DFT results

* HfMoCSi (R3m): GGA-PBEsol mean density of states in a window of roughly ±0.2 eV centred on E_F 0.436 states/eV per atom, average electron speed at the Fermi level 3.672 10⁵ m/s
* TiTa2NbCo8 (R3m): GGA-PBEsol heat of formation -0.27 eV/atom